Calculated properties

Compound & Symmetry & Method & Absorption edge at α = 10 μm⁻¹ [eV] & Optical reflectance for 589 nm light [%] & RI at 589 nm & Im(ñ) at 589 nm & RI at 193 nm & Im(ñ) at 193 nm \\
\hline
Sb2SO6 & No. 68 & SCAN & 3.354 & 18.11 & 2.482 & 0.002 & 2.200 & 1.495 \\